DFT results

With HSE06-D3(BJ)//r2SCAN+rVV10 with a CCSD(T) cluster correction, we obtain for the etch step (*O)3SiBr + HF(g) + H2O(g) → (*O)2SiBrF + *OH + H2O(g) (HF breaking the Si-O back bond, with H2O as the proton's relay) on α-cristobalite SiO2(101) with 4.9 single silanols per nm² (1.63 nm² cell) (remark: not checked against measurements; a better way to the gas may need less) a desorption energy of the gas-phase product of 0.68 eV.